W7Ag [C2/m, monoclinic] by r²SCAN -> a-axis length 5.506 Å, lattice parameter b 8.940 Å, lattice constant c 5.512 Å, ρ 18.06 g/cm3, average distance from each atom to its closest neighbor 2.711 Å, conventional unit cell angle β 109.0 degrees
Ga4AlAs5 [I-4, tetragonal] by GFN1-xTB (tight binding) -> G_VRH 26.77 GPa, Young's modulus (Voigt–Reuss–Hill average) 68.33 GPa, Poisson's ratio (Voigt–Reuss–Hill average) 0.276, H_V (empirical estimate) 4.042 GPa, polycrystalline longitudinal sound velocity 4.247 km/s, transverse elastic wave velocity in the polycrystal 2.361 km/s